Compound; Space group; Method; Unscreened Drude plasma energy [eV]; Minimum unscreened plasma energy over polarizations [eV]; Lowest plasmon frequency [eV]; Solar-weighted absorptance of an optically thick sample [%]; Visible light transmission (VLT) through a 10 nm film [%]; Width of the energy range where the principal components of Re ε differ in sign [eV]
Y2Ir3Pd2B4; Fmmm; r²SCAN; 3.10; 2.89; 17.61; 50; 33; 0.00